Calculated properties

According to r2SCAN, Sr2Pd5Si4 (Cmce) has a unscreened plasma energy of free electrons of 2.94 eV, a least unscreened plasma energy over polarisations of 2.37 eV, a lowest plasmon of 14.32 eV, a plasmonic quality −ε1/ε2 at 633 nm of 0.13, a sunlight absorbed by an opaque piece of 48 % and a daylight through a 10 nm film of 36 %. At the r2SCAN level, SrCuInS3 (P21/m) shows a nearest neighbours (Cu–S) of 2.34 Å, a nearest neighbours (In–S) of 2.59 Å and a nearest neighbours (Sr–S) of 3.05 Å. According to r2SCAN, half-Heusler MnPtSn (F-43m) has an electrons per atom (filled shells, Sn 5p) of 3.0 and a band centre from the Fermi level (filled shells, Sn 5p) of -3.22 eV. At the r2SCAN level, monoclinic CsCrO3(OH) (P21/c, #14) shows a nearest neighbours (O–H) of 1.00 Å, a nearest neighbours (Cr–O) of 1.60 Å and a nearest neighbours (Cs–O) of 3.13 Å. At the r2SCAN+U level, hexagonal BaCoSiO4 (P63, #173) shows a distance to the next valence band of its spin of 0.00 eV. At the r2SCAN level, BaLa2Mn6Si6 (I4/mmm) (remark: metallic, and in good metals electrons carry most of the heat) shows a bulk over shear modulus of 1.17, a longitudinal sound speed of 5.16 km/s, a transverse sound speed of 3.26 km/s, a mean sound speed of 3.58 km/s, a Debye temperature of 396 K and a minimum lattice thermal conductivity of 0.90 W/(m K). According to r2SCAN, orthorhombic Mg4AuBi (Pmc21, #26) has a nearest neighbours (Mg–Au) of 2.66 Å and a nearest neighbours (Mg–Bi) of 2.98 Å. According to r2SCAN+rVV10, orthorhombic Ba3AlBi3 (Cmce, #64) has a shear modulus of 16.1 GPa, a Young's modulus of 41.2 GPa, a Poisson ratio of 0.28, a density of 6.27 g/cm³, a hydrostatic bulk modulus of 31.2 GPa and a universal anisotropy index of 0.65. At the r2SCAN level, orthorhombic SrNiZr2N4 (Cmcm, #63) shows an elastic constant (C11) of 368 GPa, an elastic constant (C12) of 90.0 GPa, an elastic constant (C13) of 79.3 GPa, an elastic constant (C22) of 337 GPa, an elastic constant (C23) of 100 GPa and an elastic constant (C33) of 324 GPa. According to r2SCAN, cubic Mg3Ni20B6 (Fm-3m, #225) has a mean Bader charge (Mg) of 1.61 e, a mean Bader charge (Ni) of -0.14 e and a mean Bader charge (B) of -0.34 e. According to r2SCAN+U, FeTiF6 (P-1) has a hole mass (along [101]) of 8.3 m_e. According to r2SCAN, tetragonal Ag3PO4 (I-42m, #121) has a formation energy of -1.20 eV/atom. Experiment gives Ag3PO4 (P-43n) a formation enthalpy of -1005 kJ/mol (298 K). According to r2SCAN, cubic CaIrAs (P213, #198) has a unscreened plasma energy of free electrons of 2.67 eV, a lowest plasmon of 13.42 eV, a sunlight absorbed by an opaque piece of 49 %, a daylight through a 10 nm film of 22 % and a mean interband ε2 from 800 to 2500 nm of 24. According to r2SCAN, orthorhombic NiPd4Al (Cmmm, #65) has a field gradient Vzz (Ni) of -3.14 ×10²¹ V/m², a field gradient's asymmetry (Ni) of 0.85, a quadrupole coupling size (Ni) of 12.3 MHz, a highest NQR line (Ni) of 6.85 MHz, a field gradient Vzz (Al) of -0.55 ×10²¹ V/m² and a field gradient's asymmetry (Al) of 0.42. According to r2SCAN+U, AlVO3 (P-1) has an elastic constant (C44) of 106 GPa, an elastic constant (C55) of 99.1 GPa, an elastic constant (C66) of 127 GPa, an elastic constant (C14) of -0.6 GPa, an elastic constant (C15) of -10.9 GPa and an elastic constant (C16) of -3.8 GPa. At the HSE06 level, C4H18Cl6Hg3N2O2S2 (P-1) shows a computed band gap of 4.05 eV.